Simulation summary

- lead zirconate titanate 50/50 (P4/mmm): HSE06 computed energy gap 2.88 eV
- HfPtSe4 (P2/m): HSE06 computed energy gap 0.52 eV
- Cd2Zn2Se3Te (Pmm2), +2.4% shear deformation between [001] and [010]: PBE computed energy gap 0.38 eV
- CuAuO2 (P-3m1): PBEsol computed energy gap 0.00 eV
- yttrium orthotantalate (P-4m2): GW (G0W0@PBE) computed energy gap 3.72 eV [measured: YTaO4 (phase not stated): optical gap 5.0 eV (luminescence excitation spectrum)]
- Rb3NaMg4F12 (Im-3m), +0.75% biaxial strain in the (111) plane: PBE computed energy gap 6.58 eV
- Bi2Te2Se, 2D form: HSE06 computed energy gap 1.70 eV
- Ti4S4SeTe3 (Pm), on the lattice of Mo4S4SeTe3: HSE06 computed energy gap 0.00 eV